{"formula": "MgZnSe2", "sg": "#166", "xc": "WC", "theoretical smallest direct gap [eV]": 0.613}